[DFT-r2SCAN] Cu1 Ir1 Sc3 (Cmcm, orthorhombic): λ_dip (reflectance) = 410 nm, reflectance R(λ_dip) = 33 %